crystal & system & functional & remark & result \\
\hline
solid Pt(C9H5F5NO)2 (C9H5F5NO has SMILES [O-]C(=Cc1ccccn1)C(F)(F)C(F)(F)F) & molecular crystal, space group P21/c, 2 formula units per primitive cell, hypothetical packing copied from the Pd analogue & rev-vdW-DF2 & this method missed its lab check on differences between like compounds; melting and decomposition are ignored; this method overstates metal-organics' vapor pressures, on average over tenfold; this functional's sublimation energies depend on the pseudopotentials & log10 of the vapor pressure in Pa at 25 °C -7.4; log10 of the vapor pressure in Pa at 150 °C 0.4; log10 of the vapor pressure in Pa at 200 °C 2.4; log10 of the vapor pressure in Pa at 250 °C 3.9; sublimation temperature at 1 Torr vapor pressure 467 K \\
solid Ba(C11H21N2)2 (C11H21N2 has SMILES CC(=CC(C)=NC(C)C)[N-]C(C)C) & molecular crystal, SG C2/c, 2 f.u./primitive cell, hypothetical packing modeled on the Sr analog & PBE0-D4//rev-vdW-DF2 & the same calculation in rev-vdW-DF2 missed its lab check on differences between like compounds; melting and decomposition are ignored; this method overstates metal-organics' vapor pressures, on average over tenfold; a very soft mode may overstate the entropy and pressure & log10 of the vapor pressure in Pa at 25 °C -1.5; log10 of the vapor pressure in Pa at 125 °C 3.8; log10 of the vapor pressure in Pa at 175 °C 5.6; log10 of the vapor pressure in Pa at 225 °C 7.0; sublimation temperature at 1 Torr vapor pressure 360 K \\
solid Mg(C5Me5)(C2H12B2N)(thf) (C2H12B2N has SMILES [BH3-][N+]([BH3-])(C)C) & molecular crystal, space group P21/c, Z = 4 in the primitive cell & rev-vdW-DF2 & this method missed its lab check on differences between like compounds; melting and decomposition are ignored; this method overstates metal-organics' vapor pressures, on average over tenfold; this functional's sublimation energies depend on the pseudopotentials & log10 of the vapor pressure in Pa at 25 °C -5.3; log10 of the vapor pressure in Pa at 125 °C 0.5; log10 of the vapor pressure in Pa at 175 °C 2.4; log10 of the vapor pressure in Pa at 225 °C 3.9; sublimation temperature at 1 Torr vapor pressure 440 K \\